DFT results

Ca5MgS6(010) (C2/m), 17.7 Å film | HSE06 | mean NN distance 2.719 angstrom | vertical distance between the film's topmost and bottommost nuclei 15.83 angstrom | closest atom–atom distance 2.561 angstrom
rhombohedral tungsten disulfide, two-dimensional (2D) nanosheet, 3 layers | r2SCAN+D3(BJ) | mean NN distance 2.406 angstrom | distance between the outermost atomic planes 15.55 angstrom | average spacing between adjacent layers 6.212 angstrom
CrAl12(001) (Im-3), 3.7 Å film | r2SCAN | mean NN distance 2.677 angstrom | vertical distance between the film's topmost and bottommost nuclei 2.801 angstrom | closest atom–atom distance 2.670 angstrom
Rb2PdP2(100) (Cmcm), 13.0 Å film | r2SCAN | mean NN distance 2.692 angstrom | vertical distance between the film's topmost and bottommost nuclei 11.49 angstrom | closest atom–atom distance 2.174 angstrom